Simulation summary

Formula, System, Method, Remark, Result
"a-HfO₂ surface, no adsorbates", "etch step *OH + *OH → *O + H2O(g) (H2O forming from OH and a neighbouring OH; once the site has reacted with 2 HF), surface unit cell of 1.19 nm²", ωB97M-V//r2SCAN+rVV10, not checked against measurements; one patch of a glass that a learned potential made; the initial surface may have a lower form, barrier height 1.65 eV; reverse reaction barrier with the products still adsorbed 0.60 eV
one Ir atom on free-standing monolayer 1H-WS2 with two neighbouring S vacancies in the upper face, -, HSE06+rVV10 on r2SCAN+rVV10 geometries, the same calculation in r2SCAN+rVV10 missed its lab check, "binding energy at the most stable site, relative to the free atom (positive = bound) 5.70 eV; energy of the lowest-energy site referenced to the adatom on the pristine sheet -3.01 eV"
layered hexagonal (held flat) AlN with O on 6.25% of the anion sites and compensating vacancies on 2.08% of the cation sites, "stress-free, Al47N45O3 cell", HSE06 on r2SCAN+rVV10 geometries, not checked against measurements, energy above the wurtzite phase 197.6 meV per formula unit
"He–O pair (neutral atoms, isolated)", lowest-energy electronic solution found, scalar-relativistic r2SCAN, -, highest occupied molecular orbital (HOMO) energy at r = 0.6 Å -9.55 eV; highest occupied molecular orbital (HOMO) energy at r = 0.7 Å -9.10 eV; highest occupied molecular orbital (HOMO) energy at r = 0.8 Å -8.75 eV; highest occupied molecular orbital (HOMO) energy at r = 0.9 Å -8.49 eV; highest occupied molecular orbital (HOMO) energy at r = 1 Å -8.34 eV; highest occupied molecular orbital (HOMO) energy at r = 1.1 Å -8.27 eV
TiI adsorbate on γ-phase TiAl(110) with Al termination, -, rev-vdW-DF2, -, d_min(Ti_ads-Ti_surf) 2.50 angstrom; shortest adsorbate-to-substrate Ti–Al bond distance 2.75 angstrom; shortest adsorbate-to-substrate I–Al bond distance 3.00 angstrom; Ti-I bond length of the adsorbed species 2.70 angstrom
O2 on S's site in free-standing monolayer 1T-HfS2, -, r2SCAN+rVV10 + SOC, such values missed their lab check, (2-/0) charge transition level above the VBM 1.08 eV; (2-/0) charge transition level below the CBM 0.49 eV; charge-state transition energy E(0/-2) on the absolute vacuum scale -5.56 eV
"ZrF₄ (β polymorph), (100) surface", "reaction Zr* + 4 F* + 4 CH4(g) → Zr vacancy + Zr(CH3)4(g) + 4 HF(g) at a top Zr atom (originally bonded to 6 F), surface unit cell of 1.54 nm²", RPBE//r2SCAN+rVV10, r2SCAN+rVV10 missed its lab check on which materials etch, total reaction energy per atom removed 10.42 eV
"lone rhodium (Rh) atom on free-standing monolayer h-BN with an isolated B vacancy, lattice stretched 2% in both in-plane directions", -, RPBE on r2SCAN+rVV10 geometries, the same calculation in r2SCAN+rVV10 missed its lab check, "binding energy at the most stable site, relative to the free atom (positive = bound) 7.87 eV; transition-state energy relative to the isolated atom, for passage through the sheet -5.61 eV; energy of the lowest-energy site referenced to the adatom on the pristine sheet -7.14 eV; saddle-point energy for permeation through the sheet, relative to an adatom on the pristine sheet -4.88 eV"
Cu, -, PBEsol + Boltzmann transport with electron-phonon scattering, -, "phonon-limited electrical resistivity at 295 K 1.62 μΩ·cm; electron mean free path λ at 295 K, from the ρλ product and the phonon-limited resistivity 40.1 nm"
gaseous HfI3, name: hafnium triiodide, PBE0-D3(BJ)//ωB97X-D3(BJ), not checked against measurements; a ground state's spin is unsure, adiabatic electron affinity EA_ad 1.39 eV
"Rb–Cd pair (neutral atoms, isolated)", "μ < 0 if Cd is δ−, lowest-energy electronic solution found", scalar-relativistic r2SCAN, -, permanent dipole moment (PDM) at R = 2.2 Å -7.54 D; permanent dipole moment (PDM) at R = 2.4 Å -7.61 D; permanent dipole moment (PDM) at R = 2.6 Å 0.54 D; permanent dipole moment (PDM) at R = 2.8 Å 0.05 D; permanent dipole moment (PDM) at R = 3 Å -0.41 D; permanent dipole moment (PDM) at R = 3.25 Å -0.91 D
the reaction CH2NCH2* → CH2NCH* + H* on Si-terminated tetragonal MoSi2(112), -, RPBE//rev-vdW-DF2, -, transition-state energy relative to the adsorbed reactant 1.28 eV